Computed values

Compound, Symmetry, System, Method, Remark, Isotropic hyperfine parameter a for ²⁷Al [MHz], Axial part b of the aluminum-27 hyperfine interaction (A∥ = A_iso + 2b) [MHz]
alpha-Al2O3, -, "substitutional vanadium on the Al site, charge 0, spin 1, about C3 symmetry, nucleus: Al with 6 O at 1.85 to 1.97 Å, 2.81 Å from the atom with the most spin, mean of 3 alike", PBEsol on HSE06 geometries, the isotropic part lacks core polarization, 3.89, 0.86
wurtzite AlN, P63mc, "Li on Al's site next to Zn on Al's site, charge -1, spin 1, about Cs symmetry, nucleus: Al with 4 N at 1.87 to 1.91 Å, 1.91 Å from the atom with the most spin", r²SCAN on HSE06 geometries, the isotropic part lacks core polarization, -12.1, 0.54